Calculated properties

alpha-Al2O3 (space group R-3c), complex of Al-site Ga and Al-site Si, charge 0, spin 1/2, about C3 symmetry, nucleus: Al with 6 O at 1.84 to 2.01 Å, 3.31 Å from the atom with the most spin, mean of 3 alike by DD-PBE0 on HSE06 geometries (remark: this charge is never the stable one; the isotropic part lacks core polarization) => a_iso(²⁷Al) 3.98 MHz, ²⁷Al dipolar hyperfine coupling b (A_∥ = a_iso + 2b) 0.56 MHz
wurtzite AlN, complex of Al-site Ga and the Al vacancy, charge 0, spin 3/2, about Cs symmetry, nucleus: Al with 4 N at 1.86 to 1.89 Å, 3.76 Å from the atom with the most spin, mean of 2 alike by DFT-HSE06 (remark: the isotropic part lacks core polarization) => a_iso(²⁷Al) -8.28 MHz, ²⁷Al dipolar hyperfine coupling b (A_∥ = a_iso + 2b) 0.44 MHz